Simulation summary

Within rigid-ion Morse (force field), orthorhombic CaO3Zn2 (space group #71) is found to have a shear modulus (Hill average) of 60.73 GPa, a Young's modulus (Hill average) of 159.2 GPa, a Poisson's ratio (Hill average) of 0.310, a longitudinal speed of sound in a polycrystal of 6.365 km/s, a transverse speed of sound in a polycrystal of 3.339 km/s and an elastic Debye temperature of 498.2 K.

Within PET-OMAD-S+D3(BJ) (machine-learned potential), trigonal Hf3S5Se3Sn (space group #156) is found to have a shear modulus (Hill average) of 29.87 GPa, a Young's modulus (Hill average) of 73.47 GPa, an elastic constant C11 of 131.6 GPa, an elastic constant C12 of 28.89 GPa, an elastic constant C13 of 16.37 GPa and an elastic constant C33 of 57.36 GPa.

Within PET-OMat-S (machine-learned potential), trigonal AsCd6Na3P5Rb3 (space group #157) is found to have a shear modulus (Hill average) of 19.06 GPa, a Young's modulus (Hill average) of 46.96 GPa, an elastic constant C11 of 87.26 GPa, an elastic constant C12 of 33.99 GPa, an elastic constant C13 of 8.03 GPa and an elastic constant C33 of 31.63 GPa.

triclinic Ba4Br2ClIN4Si2 (space group #1) was studied in MACE-MPA-0 (machine-learned potential), where its shear modulus (Hill average) equals 11.04 GPa, its Young's modulus (Hill average) equals 29.76 GPa, its Poisson's ratio (Hill average) equals 0.348, its longitudinal speed of sound in a polycrystal equals 3.414 km/s, its transverse speed of sound in a polycrystal equals 1.650 km/s and its elastic Debye temperature equals 180.2 K.

orthorhombic HfTi5 (space group #38) was studied in PET-OMat-S (machine-learned potential), where its shear modulus (Hill average) equals 50.59 GPa, its Young's modulus (Hill average) equals 130.5 GPa, its Poisson's ratio (Hill average) equals 0.289, its longitudinal speed of sound in a polycrystal equals 5.186 km/s, its transverse speed of sound in a polycrystal equals 2.823 km/s and its elastic Debye temperature equals 356.3 K.

tetragonal Ag3MnTi4 (space group #123) was studied in MACE-MPA-0 (machine-learned potential), where its shear modulus (Hill average) equals 33.43 GPa, its Young's modulus (Hill average) equals 91.33 GPa, its elastic constant C11 equals 168.5 GPa, its elastic constant C12 equals 66.10 GPa, its elastic constant C13 equals 103.5 GPa and its elastic constant C33 equals 139.0 GPa.

Within PET-OMat-S (machine-learned potential), monoclinic Bi2Cd2GeP2Sn (space group #5) is found to have a shear modulus (Hill average) of 15.20 GPa, a Young's modulus (Hill average) of 40.54 GPa, a Poisson's ratio (Hill average) of 0.334, a longitudinal speed of sound in a polycrystal of 3.167 km/s, a transverse speed of sound in a polycrystal of 1.583 km/s and an elastic Debye temperature of 168.9 K.

LiCd2GaTe4 (space group I-42m) (on the lattice of LiCd2InTe4) was studied in PET-OMAD-S (machine-learned potential), where its shear modulus (Hill average) equals 13.57 GPa, its Young's modulus (Hill average) equals 34.72 GPa, its elastic constant C11 equals 37.03 GPa, its elastic constant C12 equals 19.27 GPa, its elastic constant C13 equals 20.79 GPa and its elastic constant C33 equals 41.29 GPa.

tetragonal FeHf5Mn4 (space group #123) was studied in LDA (remark: doubtful), where its shear modulus (Hill average) equals 75.57 GPa, its Young's modulus (Hill average) equals 200.6 GPa, its elastic constant C11 equals 346.6 GPa, its elastic constant C12 equals 114.1 GPa, its elastic constant C13 equals 118.0 GPa and its elastic constant C33 equals 349.9 GPa.

Within MACE-MPA-0 (machine-learned potential), cubic CaLaSn4 (space group #216) is found to have a shear modulus (Hill average) of 5.72 GPa, a Young's modulus (Hill average) of 16.46 GPa, an elastic constant C11 of 55.97 GPa, an elastic constant C12 of 39.91 GPa, an elastic constant C44 of 4.54 GPa and a Poisson's ratio (Hill average) of 0.439.

hexagonal KO2Y (space group #194) (under 10 GPa pressure) was studied in PET-MAD-S 1.6 (machine-learned potential), where its shear modulus (Hill average) equals 64.48 GPa, its Young's modulus (Hill average) equals 164.0 GPa, its elastic constant C11 equals 238.4 GPa, its elastic constant C12 equals 81.20 GPa, its elastic constant C13 equals 66.13 GPa and its elastic constant C33 equals 183.8 GPa.

BaCa3O4 (space group Cmmm) was studied in PBEsol, where its shear modulus (Hill average) equals 59.45 GPa, its Young's modulus (Hill average) equals 149.1 GPa, its Poisson's ratio (Hill average) equals 0.254, its longitudinal speed of sound in a polycrystal equals 6.447 km/s and its transverse speed of sound in a polycrystal equals 3.704 km/s.